## cluster of 2 magnesium atoms on a silanized, (101)-oriented α-cristobalite SiO2 substrate with 2.4 trimethylsilyloxy and 2.4 OH groups per square nanometre, minimum-energy configuration found, non-reacted with the surface
r2SCAN+rVV10 results
remark: this method missed its lab check; an atom lies within the surface
formation energy per atom with respect to bulk metal: 1.59 eV
energy released per atom on forming the adsorbed cluster from free gas-phase atoms (positive if exothermic): 0.22 eV

## rhodium cluster (n = 4) on a bare monoclinic-phase ZrO2(-111) substrate, minimum-energy configuration found, non-reacted with the surface
DFT-PBEsol results
remark: the same calculation in r2SCAN+rVV10 missed its lab check
formation energy per atom with respect to bulk metal: 2.18 eV
energy released per atom on forming the adsorbed cluster from free gas-phase atoms (positive if exothermic): 4.50 eV
binding energy relative to separate adsorbed clusters of 2 and 2 atoms (positive if bound): 1.51 eV

## a 2-atom W cluster on bare Si0.5Ge0.5(100), with buckled dimers (p(2×2)), lowest form found, including any reaction with the surface
rev-vdW-DF2 results
remark: the same calculation in r2SCAN+rVV10 missed its lab check; it reacts with the surface, and a lower structure may well be missing
formation energy per atom with respect to bulk metal: 2.12 eV
energy released per atom on forming the adsorbed cluster from free gas-phase atoms (positive if exothermic): 6.61 eV

## Mo_2 cluster on W(110) with a 1/2 ML (2×1) O overlayer in threefold hollows, most stable isomer identified, with any surface reaction
DFT-PBEsol results
remark: the same calculation in r2SCAN+rVV10 missed its lab check; it reacts with the surface, and a lower structure may well be missing
formation energy per atom with respect to bulk metal: 1.01 eV

## molybdenum cluster (n = 4) on a bare monoclinic-phase WO3(001) substrate, minimum-energy configuration found, non-reacted with the surface
rev-vdW-DF2 results
remark: the same calculation in r2SCAN+rVV10 missed its lab check; an atom lies within the surface
formation energy per atom with respect to bulk metal: 1.67 eV
energy released per atom on forming the adsorbed cluster from free gas-phase atoms (positive if exothermic): 5.09 eV
binding energy relative to separate adsorbed clusters of 2 and 2 atoms (positive if bound): 0.42 eV